Calculated properties

MnFe2Ni (R-3m); DFT (r2SCAN); magnetization M: 2.5 μB per atom
Hf2Cu3Ga (No. 166); DFT (r2SCAN); magnetization M: 0.3 μB per atom
Pb2Fe2OS2F2 (No. 139); optB88-vdW; magnetization M: 0.9 μB per atom
BaMnSO (P21/m); AK13; magnetization M: 0.0 μB per atom